| crystal | symmetry | system | theory | remark | result | lab value |
|---|---|---|---|---|---|---|
| Ga<sub>3</sub>Mn<sub>6</sub>MgAs<sub>3</sub> | P-6m2, #187 | +2.4% biaxial strain in the (0001) plane | PBE | - | electronic density of states near the Fermi level (within about 0.4 eV) 0.569 states/eV per atom; spin polarization around the Fermi energy -20.25 %; maximum local spin moment 2.238 μB; strain energy 13.20 meV atom⁻¹; average in-plane stress (tensile positive) 5.741 GPa | - |
| Hg<sub>2</sub>Pt<sub>2</sub>O<sub>7</sub> | Fd-3m, #227 | -1% uniaxial strain along [001] | PET-OMAD-S (machine-learned potential) | - | average volume per atom 12 Å^3/atom | - |
| BiPFe2O6 | R3m | spins ferromagnetic | PBEsol | - | ΔH<sub>f</sub> -1.3 eV atom⁻¹ | - |
| PbAl<sub>2</sub>SrO<sub>6</sub> | P4/mmm, #123 | - | PBE | doubtful: the average over energy may be far from the value at the Fermi level itself, and can even change the other way | electronic density of states near the Fermi level (within about 0.2 eV) 0.665 states/eV per atom | - |
| Pb2ZrTiO6 | P4mm | - | LDA+U | doubtful: it includes the strain energy of another functional's geometry | relative total energy (Cm phase taken as zero) -10.63 meV atom⁻¹ | - |
| TaN | P63/mmc | on the lattice of MoN | optB86b-vdW | - | calculated bandgap 0.0 eV | unstrained TaN (ε, hexagonal B35): band gap = 0 eV (a metal, no gap) |
| Pt<sub>2</sub>TiLi | Fm-3m, #225 | - | PET-OMAD-S (machine-learned potential) | - | average volume per atom 14 Å^3/atom | - |
| 4H-copper | P6<sub>3</sub>/mmc, #194 | +1.5% uniaxial strain along [11-20] | LDA | - | average lateral strain -0.536 % | - |
| WAlGaO<sub>6</sub> | P-42<sub>1</sub>m, #113 | +1% biaxial strain in the (001) plane | PBE | - | lattice strain perpendicular to the (001) planes -0.576 % | - |
| cubic barium yttrium tantalate | - | - | PBE | - | average volume per atom 15 Å^3/atom | - |
| MoWSb<sub>2</sub>I<sub>2</sub> | P-6m2, #187 | - | rev-vdW-DF2 | - | average volume per atom 24 Å^3/atom | - |
| CaCuOSe | Pmmm | - | PBE+U | - | mean Fermi speed 4.695 10⁵ m/s | - |